crystal & space group & case & functional & surface energy γ [J m-2] \\
\hline
low-cristobalite AlPO4 & C2221 & (011) surface & r²SCAN & 1.30 \\
CuCdNb$_4$Br$_4$F$_{24}$(02$\bar{1}$) surface & #2 & - & r²SCAN+rVV10 & 0.15 \\
L21 Cu$_2$MnAl(111) surface & - & - & r²SCAN & 1.83 \\
Cs$_4$CuAlTe$_4$(100) surface & #23 & - & r²SCAN & 0.16 \\
MnAl$_3$(111) surface & #221 & - & r²SCAN & 0.97 \\
TiW2Co & Fm-3m & (111) surface & PBEsol & 2.82 \\
C14 WFe$_2$(11$\bar{2}$0) surface & - & - & r²SCAN & 2.91 \\
Fe$_2$Ru$_2$CuGa$_7$(100) surface & #5 & - & r²SCAN & 1.24 \\
Al$_2$SbAs(102) surface & #122 & - & r²SCAN & 0.73 \\
HfN$_2$(001) surface & #140 & different surface termination & r²SCAN & 3.77 \\
ErNi₄B & P6/mmm & (101̄0) surface plane, spin-restricted & r²SCAN & 2.23 \\
Mn$_3$Fe(110) surface & #71 & - & r²SCAN & 2.14 \\